Simulation summary

An Al atom (bonded to 3 O and Al of the surface) of the adsorbed product of the step O-H* + (O)2AlCl* → (O)3Al* + HCl (earlier: AlCl3 monomer binds at O-H and loses Cl as HCl, then the grafted group loses Cl as HCl to another O-H) on hydroxyl-terminated α-Al2O3(0001) at a bridging OH coverage of 15.3 nm⁻² (coverage 0.73 per nm²) was studied in PBEsol ΔSCF on r²SCAN+rVV10 geometries (remark: not checked against measurements; the product may have lower forms), where its shift in Al 2p3/2 core ionisation energy relative to aluminum attached to 3 Cl in AlCl3 gas equals -5.18 eV.